Computed values

Formula & Space group & Case & Theory & Remark & Result \\
\hline
TiSTe & P2/m & nanosheet, 2 layers thick & rMS-RPBEl & - & mean density of states in a window of roughly ±0.2 eV centred on E$_{F}$ 0.251 states/eV per atom \\
Ta4Nb2C5 & C2/m & (110) surface, 13.5 Å film & DFT-PBEsol & - & mean density of states in a window of roughly ±0.2 eV centred on E$_{F}$ 0.422 states/eV per atom \\
La6CN2 & P-1 & (110) surface, 9.3 Å film & DFT-r2SCAN & doubtful: the cells may differ in a second way, such as a distortion that only some of them made, so their differences needn't come from the stated change & mean density of states in a window of roughly ±0.2 eV centred on E$_{F}$ 0.908 states/eV per atom \\
CsKPt$_{2}$O$_{4}$ & Amm2 & (010) surface plane, film 7.6 angstroms in thickness & DFT-PBEsol & - & mean density of states in a window of roughly ±0.2 eV centred on E$_{F}$ 0.535 states/eV per atom \\
Sr2NbO4 & I4/mmm & (100) surface, 6.0 Å film & HSEsol & - & mean density of states in a window of roughly ±0.2 eV centred on E$_{F}$ 0.266 states/eV per atom \\
TiNb$_{2}$Ru$_{3}$ & P4/mmm & (101) surface plane, film 11.6 angstroms in thickness & DFT-PBEsol & - & mean density of states in a window of roughly ±0.2 eV centred on E$_{F}$ 0.665 states/eV per atom \\
V10Mn & C2/m & (100) surface, 6.9 Å film & DFT-PBEsol & - & mean density of states in a window of roughly ±0.2 eV centred on E$_{F}$ 1.338 states/eV per atom \\
Sc2Zn & Pnma & (100) surface, 12.3 Å film & r²SCAN-L & - & mean density of states in a window of roughly ±0.2 eV centred on E$_{F}$ 0.877 states/eV per atom \\
MoCo$_{3}$Si$_{5}$ & P3m1 & (11$\bar{2}$0) surface plane, film 5.7 angstroms in thickness & DFT-r2SCAN & - & mean density of states in a window of roughly ±0.2 eV centred on E$_{F}$ 0.520 states/eV per atom \\
Zr$_{5}$Ni$_{2}$ & C2/c & (100) surface plane, film 7.6 angstroms in thickness & DFT-HSE06 & - & mean density of states in a window of roughly ±0.2 eV centred on E$_{F}$ 0.465 states/eV per atom \\
Nb$_{8}$Ir & Fmmm & - & vdW-DF3-opt1 & - & mean density of states in a window of roughly ±0.2 eV centred on E$_{F}$ 0.840 states/eV per atom \\
MgNb$_{2}$Rh$_{3}$ & P4/mmm & (110) surface plane, film 8.3 angstroms in thickness & HISS & - & mean density of states in a window of roughly ±0.2 eV centred on E$_{F}$ 0.533 states/eV per atom \\
MgNiN & P4/mmm & (110) surface plane, film 6.6 angstroms in thickness & DFT (LDA) & - & mean density of states in a window of roughly ±0.2 eV centred on E$_{F}$ 0.552 states/eV per atom; spin polarization ratio near the Fermi energy -5.13 %; maximum local spin moment 0.293 Bohr magnetons \\
Pt$_{2}$Pd & I4/mmm & (110) surface plane, film 3.9 angstroms in thickness & DFT-r2SCAN & doubtful & mean density of states in a window of roughly ±0.2 eV centred on E$_{F}$ 1.761 states/eV per atom \\
CrCo$_{2}$ & Cmcm & - & AM05 & - & mean density of states in a window of roughly ±0.2 eV centred on E$_{F}$ 1.114 states/eV per atom \\
Au$_{5}$Cu & P$\bar{6}$2m & - & optB88-vdW & - & mean density of states in a window of roughly ±0.2 eV centred on E$_{F}$ 0.309 states/eV per atom \\
W$_{2}$Si & Fddd & (010) surface plane, film 6.3 angstroms in thickness & r²SCAN+SOC & - & mean density of states in a window of roughly ±0.2 eV centred on E$_{F}$ 0.681 states/eV per atom \\
La$_{2}$AlSi & Pmc2$_{1}$ & (010) surface plane, film 18.2 angstroms in thickness & DFT (LDA) & - & mean density of states in a window of roughly ±0.2 eV centred on E$_{F}$ 1.078 states/eV per atom \\
CaLa$_{4}$Ag$_{5}$ & P4/mmm & - & DFT-PBEsol & - & mean density of states in a window of roughly ±0.2 eV centred on E$_{F}$ 1.006 states/eV per atom \\
Sr$_{3}$AgIn & Cmcm & (001) surface plane, film 11.3 angstroms in thickness & DFT-PBEsol & doubtful & mean density of states in a window of roughly ±0.2 eV centred on E$_{F}$ 0.992 states/eV per atom \\
In6GaBi2 & C2/m & - & DFT-r2SCAN & - & mean density of states in a window of roughly ±0.2 eV centred on E$_{F}$ 0.399 states/eV per atom \\
Hf$_{2}$Nb$_{2}$CN$_{2}$ & Imm2 & - & TASK & - & mean density of states in a window of roughly ±0.2 eV centred on E$_{F}$ 0.328 states/eV per atom \\
V4Cr & R-3m & (10-11) surface, 13.8 Å film & HSEsol & - & mean density of states in a window of roughly ±0.2 eV centred on E$_{F}$ 0.768 states/eV per atom \\
PdAu$_{2}$In$_{6}$ & Immm & - & DFT-PBEsol & - & mean density of states in a window of roughly ±0.2 eV centred on E$_{F}$ 0.320 states/eV per atom; polycrystalline shear modulus in the Voigt-Reuss-Hill approximation 29.29 GPa; E$_{VRH}$ 78.12 GPa; Poisson's ratio from the Hill-averaged bulk and shear moduli 0.333; longitudinal acoustic velocity (polycrystalline average) 3.475 km/s; speed of sound (shear waves, polycrystal) 1.737 km/s \\